## Si_S defect in a free-standing 1T-ZrS₂ monolayer
HSE06 results
remark: a shallow level, mostly set by the cell's size; depends on the cell's size; such values missed their lab check
(2+/+) CTL above the VBM: 1.52 eV
(2+/+) CTL below the CBM: 0.54 eV
ε(+2/+1) − E_vac: -5.59 eV

## HZO (#7), (La_Hf–Y_Hf) defect complex, alloy with ordered site occupancies, energetically preferred defect structure taken separately for each charge
DD-r2SCAN results
remark: not checked against measurements
V_rel (q = 0): 20.1 Å^3
rate of change of formation energy with (001) in-plane biaxial tensile strain at charge 0: -352 meV/%
formation energy change per unit tensile strain under [100] uniaxial stress, defect charge 0: -132 meV/%

## W on Mo's site in a stack of monoclinic HfO2(010) between Mo(110) electrodes with 5.6 more O per nm², interface 1, electrode-side interfacial plane, coordination 9 Mo + 2 O, 9.4×10^13 cm^-2
r2SCAN results
remark: one site in one model; not checked against measurements
formation energy at the electrode's Fermi level (against bcc W and bcc Mo): 0.31 eV

## wurtzite AlN with Sr on 25% of the cation sites and Ge on 25% of the cation sites, stress-free, one quasi-random Al24Sr12Ge12N48 cell
r2SCAN results
static relative permittivity ε_r normal to c at constant strain: 11.06
static relative permittivity ε_r along c at constant strain: 13.23

## interstitial H in non-crystalline In-Si oxide of metal ratio In:Si = 5:1, H bound to a pair of In atoms at distances of 1.75 and 2.09 Å, q = -1, no O closer to H than the one at 2.47 Å
r2SCAN results
remark: a learned potential made the glass; this method's wavenumbers just missed their lab check
highest-frequency H vibrational mode (harmonic): 1695 cm-1
net Bader charge of H: -0.40 e

## wurtzite beryllia, B_Be, total spin moment of 1 μB in the 0 charge state and 0 μB in the -1 charge state
HISS results
remark: one charge is never the lowest (negative U); such barriers missed their lab check, and real ones can be far lower
classical activation energy for electron capture at charge 0, from the CC diagram: 0.06 eV
non-radiative electron-capture barrier by Marcus theory, starting from charge state 0: 0.04 eV
Marcus barrier for hole capture in charge state -1: 2.18 eV

## OH-covered am-Al₂O₃ in a rearranged geometry, with 5.4 × 10¹⁴ OH/cm² replaced by Cl, reaction OH(surface) + HCl(g) → Cl(surface) + H2O(g), 1.11 nm² surface cell
r2SCAN+rVV10 results
remark: not checked against measurements; a rebuilt layer, which a real surface needn't reach; one patch of a glass that a learned potential made
avg. reaction energy, initial coverage 3.6 nm⁻², final coverage as stated: 0.43 eV

## amorphous Ga-Zn mixed oxide with a molar Ga-to-Zn ratio of 1:2, Zn atom (bonded to 4 O; 2.83 Å from the defect) at interstitial H (charge -1; as H on metal; nearest metals Zn at 1.7 Å, Ga at 1.8 Å, Ga at 2.7 Å, Zn at 2.8 Å and Zn at 3.0 Å)
r2SCAN results
remark: such values missed their lab check; a learned potential made the glass; usually not the lowest form at this charge; includes a lasting rearrangement of the glass
⁶⁷Zn C_Q: -19.5 MHz
η (EFG): 0.69